We ran r²SCAN + T-matrix and Boltzmann transport on a substitutional sodium impurity at the zinc site in Ga1 In1 O4 Zn1 (space group R3m, #160) (modeled as ordered, q = -1 defects at 1E20/cm³, no phonon scattering by electrons or holes) (remark: this method missed its lab check on dopants that give free carriers; the change in the bonds probably reaches beyond the atoms calculated; the real, disordered material conducts heat much less well) and found that its average phonon-defect scattering rate at 0.5 THz due to the mass difference only is 0.0021 ns⁻¹, its average phonon-defect scattering rate at 1 THz due to the mass difference only is 0.034 ns⁻¹, its average phonon-defect scattering rate at 1.5 THz due to the mass difference only is 0.18 ns⁻¹, its average phonon-defect scattering rate at 2 THz due to the mass difference only is 0.64 ns⁻¹, its average phonon-defect scattering rate at 3 THz due to the mass difference only is 7.4 ns⁻¹ and its average phonon-defect scattering rate at 4 THz due to the mass difference only is 20 ns⁻¹. When a C atom (in C3H11HfO3Si; bonded to 3 H and Si; one of 3 alike) of the adsorbed product of the step Hf-O-H* + SiMe3(NMe2) → Hf-O-SiMe3* + HNMe2 (earlier: HfCl4 binds at O-H and loses Cl as HCl, then H2O replaces the grafted group's Cl with OH, releasing HCl (three times)) on (101) surface of α-cristobalite SiO2 with a single-silanol density of 4.9 nm⁻² (surface coverage 0.61 nm⁻²) is calculated with HSE06 ΔSCF on r²SCAN+rVV10 geometries (remark: not checked against measurements; the product may have lower forms), the C 1s CLS (reference: C bonded to 3 H and 1 Si in gaseous TMSDMA) is -0.03 eV.